Calculated properties

Zr₃Ti₃Ge₂Si (P-62m) was studied in PET-OMat-S (machine-learned potential), where its lowest optical phonon frequency at Γ (imaginary shown as negative) equals 136.0 cm⁻¹.
Within SevenNet-l3i5 (machine-learned potential), Cs₂AuBr (P4/mmm) (on the lattice of Cs2AuCl) is found to have a lowest optical phonon frequency at Γ (imaginary shown as negative) of 35.30 cm⁻¹.
Within PBEsol, MgZn₂S₃ (P3m1) (-0.5% biaxial strain in the (0001) plane) is found to have a lowest optical phonon frequency at Γ (imaginary shown as negative) of 59.27 cm⁻¹.
Within PET-MAD-S 1.6 (machine-learned potential), GeSi₅C₅Sn (P3m1) (at 5 GPa) is found to have a lowest optical phonon frequency at Γ (imaginary shown as negative) of 79.05 cm⁻¹.
BeZn2O3 (Imm2) was studied in r2SCAN, where its lowest optical phonon frequency at Γ (imaginary shown as negative) equals 119.8 cm⁻¹.
MgY₂F₈ (C2/m) was studied in r2SCAN, where its lowest optical phonon frequency at Γ (imaginary shown as negative) equals 113.3 cm⁻¹, its ⟨ε∞⟩ equals 2.256 and its n∞ (orientational average) equals 1.502.
Within PET-MAD-S 1.6 (machine-learned potential), Mg3AgAl3Ge2 (P-62m) is found to have a lowest optical phonon frequency at Γ (imaginary shown as negative) of 92.99 cm⁻¹.
Within HSE06, CsRbLi₂ZrSe₄ (P2) is found to have a lowest optical phonon frequency at Γ (imaginary shown as negative) of 20.04 cm⁻¹.